compound; symmetry; system; experiment; method; remark; result
AlIn5Sb6; P-4m2; -; -; B3PW91; -; "theoretical largest eigenvalue gap in the neighborhood of the Fermi level 0.666 eV; theoretical highest occupied to lowest unoccupied eigenvalue gap 0.666 eV"
Ti3Ba4O10; Fmm2; substitutional Zr on the Ti site (site 1 of 2), substituted fraction x = 1/6; -; DFT-HSE06; -; "theoretical largest eigenvalue gap in the neighborhood of the Fermi level 4.015 eV; theoretical highest occupied to lowest unoccupied eigenvalue gap 4.015 eV"
Zn3Mg2S4Se; Imm2; neutral S vacancy (site 4 of 4), 30 atoms/cell; -; DFT-r2SCAN; -; "theoretical largest eigenvalue gap in the neighborhood of the Fermi level 2.418 eV; theoretical highest occupied to lowest unoccupied eigenvalue gap 2.418 eV"
Ga3In3As2Sb4; Pmm2; -; -; DFT-HSE06; -; "theoretical largest eigenvalue gap in the neighborhood of the Fermi level 0.286 eV; theoretical highest occupied to lowest unoccupied eigenvalue gap 0.286 eV"
Zn3CdMg3O7; Cm; neutral Zn vacancy (site 2 of 3), 28 atoms/cell; -; HSEsol; -; "theoretical largest eigenvalue gap in the neighborhood of the Fermi level 1.055 eV; theoretical highest occupied to lowest unoccupied eigenvalue gap 0.427 eV; net spin magnetisation per cell 2 μ_B; maximum atom-resolved spin moment 0.577 μ_B"
AlYO3; Pnma; substitutional Cr on the Al site, substituted fraction x = 1/8; -; DFT-HSE06; -; "theoretical largest eigenvalue gap in the neighborhood of the Fermi level 5.605 eV; theoretical highest occupied to lowest unoccupied eigenvalue gap 5.605 eV; net spin magnetisation per cell 3 μ_B; maximum atom-resolved spin moment 2.543 μ_B"
GeBi2Te4; R-3m; substitutional W on the Bi site, substituted fraction x = 1/8; undoped GeBi2Te4 (R-3m): band gap = 0.18 eV; DD-r2SCANH; -; "theoretical largest eigenvalue gap in the neighborhood of the Fermi level 0.512 eV; theoretical highest occupied to lowest unoccupied eigenvalue gap 0.512 eV; net spin magnetisation per cell 3 μ_B; maximum atom-resolved spin moment 2.150 μ_B"
BiGaO3; Pcca; Al substituting for Ga, 25% Al; -; DFT-HSE06; -; "theoretical largest eigenvalue gap in the neighborhood of the Fermi level 3.247 eV; theoretical highest occupied to lowest unoccupied eigenvalue gap 3.247 eV"
Ag2CuTaTe4; P-42m; -; -; vdW-DF3-opt2; -; "theoretical largest eigenvalue gap in the neighborhood of the Fermi level 1.126 eV; theoretical highest occupied to lowest unoccupied eigenvalue gap 1.126 eV"
Na4Ca2Ge2ICl11; P1; far pair; -; DFT (LDA); -; "theoretical largest eigenvalue gap in the neighborhood of the Fermi level 3.290 eV; theoretical highest occupied to lowest unoccupied eigenvalue gap 3.290 eV"
CuCsS; Cmcm; neutral Cs vacancy, 36 atoms/cell; -; DFT-HSE06; doubtful: the k-mesh, or the interpolation on it, may be too coarse; theoretical largest eigenvalue gap in the neighborhood of the Fermi level 2.564 eV
Zn3MgSe2Te2; P3m1; substitutional Fe on the Zn site (next to 1 Se and 3 Te), substituted fraction x = 1/12; -; r2SCAN+rVV10; doubtful: the run may have ended in a false, metastable or unconverged electronic or spin state; "theoretical largest eigenvalue gap in the neighborhood of the Fermi level 0.500 eV; theoretical highest occupied to lowest unoccupied eigenvalue gap 0.000 eV"